crystal & space group & case & observed & theory & remark & result \\
\hline
stannum indium sulfide (In$_4$SnS$_8$) & R3m & - & - & HSE06 hybrid DFT & - & atomic volume 24 Å3/atom \\
alpha-CsCl & Pm-3m & - & band gap = 8.3 eV (CsCl type, mostly low-temperature values) & HSE06 hybrid DFT & - & theoretical direct band gap 6.66 eV \\
Ag$_2$TcF$_6$ & P4$_2$/mnm & - & - & r2SCAN meta-GGA & - & density 4.95 g/cc; decomposition energy (negative if stable) -50 meV/atom; cohesive energy 3.84 eV atom⁻¹ \\
Li$_2$LuScO$_4$ & P2/c & - & - & r2SCAN meta-GGA & - & density 5.65 g/cc; decomposition energy (negative if stable) 11 meV/atom; cohesive energy 6.06 eV atom⁻¹ \\
Fe$_3$Co$_4$Al & P4/mmm & - & - & r2SCAN meta-GGA & - & total magnetic moment per atom 1.9 μ_B/atom \\
NaMnCrO$_4$ & P2$_1$/m & - & - & r2SCAN+rVV10 & - & heat of formation -2.3 eV atom⁻¹ \\
ThIn & Cmcm & - & - & r2SCAN meta-GGA & the magnetic order is undecided & ferromagnetic stabilization energy relative to the lowest competing magnetic order 3.2 meV per magnetic atom \\
CrWCl$_6$ & R$\bar{3}$ & - & - & r2SCAN+U & - & heat of formation -1.1 eV atom⁻¹ \\
Sc$_4$Hf$_6$Co$_2$Ni$_7$ & P$\bar{1}$ & - & - & r2SCAN meta-GGA & - & density 9.50 g/cc; decomposition energy (negative if stable) 92 meV/atom; cohesive energy 5.43 eV atom⁻¹; total density of states (TDOS) at E$_F$ 0.62 per eV per atom \\
ordered Sn$_{0.5}$Ge$_{0.5}$Se & P2$_1$/m & - & - & GW (G0W0 from r2SCAN) & - & theoretical band gap 1.4 eV \\
potassium bisulfate (KHSO$_4$) & P2$_1$ & start: r²SCAN & - & G0W0 from r2SCAN & - & lowest direct r2SCAN+G0W0 bandgap 9.74 eV; E$_g$,dir − E$_g$ (G0W0 on r2SCAN) 0.02 eV \\
Na$_2$MnCl$_4$ & Pbam & - & density = 2.53 g/cm³ (Sr2PbO4 type, single crystal, flotation in toluene) & r2SCAN+rVV10 & - & density 2.62 g/cc; decomposition energy (negative if stable) 2 meV/atom; cohesive energy 3.51 eV atom⁻¹ \\
Ba$_2$NbMoO$_6$ & P4$_2$/mmc & - & - & r2SCAN+U & - & theoretical band gap 0.2 eV \\
Cs$_3$(OH)$_3$·2H$_2$O & Amm2 & - & - & r2SCAN+rVV10 & - & min. optical phonon freq. (Γ point) 46 1/cm; highest optical phonon frequency for q → 0 including the nonanalytic term 3752 1/cm \\
LiMn$_2$S$_3$ & Cmc2$_1$ & - & - & r2SCAN meta-GGA & the magnetic order is undecided & total magnetic moment per atom 0.0 μ_B/atom \\
KSrTiOsO6 & Fddd & - & - & HSE06 hybrid DFT & - & theoretical band gap 1.8 eV \\
inverse perovskite potassium auride oxide & - & - & - & HSE06 hybrid DFT & - & theoretical band gap 1.4 eV \\
NaYS$_4$ & P4/nbm & - & - & r2SCAN meta-GGA & - & density 3.20 g/cc; decomposition energy (negative if stable) 56 meV/atom; cohesive energy 4.21 eV atom⁻¹ \\
CsNa$_2$BP$_2$ & I4/mmm & - & - & HSE06 hybrid DFT & - & theoretical direct band gap 2.85 eV \\
Rb$_2$LiTlF$_6$ & Fm$\bar{3}$m & - & - & PBE0 & - & heat of formation -2.6 eV atom⁻¹ \\
CaLu$_2$HfO$_6$ & P$\bar{1}$ & - & - & r2SCAN meta-GGA & - & heat of formation -3.6 eV atom⁻¹ \\
MnPtZn & P6$_3$/mmc & - & - & r2SCAN meta-GGA & - & density 11.83 g/cc; decomposition energy (negative if stable) 51 meV/atom; cohesive energy 3.99 eV atom⁻¹; total density of states (TDOS) at E$_F$ 0.42 per eV per atom \\
MnWF$_6$ & R$\bar{3}$ & - & - & r2SCAN+U & - & atomic volume 14 Å3/atom \\
ReFeP & P$\bar{6}$2m & - & - & r2SCAN meta-GGA & - & total magnetic moment per atom 0.0 μ_B/atom \\
ScPtAl & Pnma & - & - & DFT (PBE) & - & total magnetic moment per atom 0.0 μ_B/atom \\
Cs$_2$BaEuI$_6$ & R3 & - & - & DFT (PBE) & - & atomic volume 55 Å3/atom \\
manganese carbodiimide (MnCN$_2$) & Fdd2 & - & - & r2SCAN meta-GGA & - & largest atomic magnetic moment 3.93 μB; μ_0M_s 0.00 T; ferromagnetic stabilization energy relative to the lowest competing magnetic order -113 meV per magnetic atom \\
Li$_3$Co$_5$O$_{10}$ & C2/m & - & - & r2SCAN+U & - & largest atomic magnetic moment 1.02 μB; μ_0M_s 0.00 T; ferromagnetic stabilization energy relative to the lowest competing magnetic order -18 meV per magnetic atom \\
Ba2UHfO6 & C2/m & - & - & r2SCAN+U & - & density 8.19 g/cc; decomposition energy (negative if stable) 14 meV/atom \\
NaBaBO3 & C2/m & - & - & HSE06 hybrid DFT & - & heat of formation -2.6 eV atom⁻¹ \\
NaAgMnI$_4$ & I$\bar{4}$ & - & - & r2SCAN+rVV10 & - & total magnetic moment per atom 0.0 μ_B/atom \\
La$_2$GeI$_2$ & R$\bar{3}$m & - & - & r2SCAN+rVV10 & - & density 5.35 g/cc; decomposition energy (negative if stable) -16 meV/atom; cohesive energy 4.58 eV atom⁻¹ \\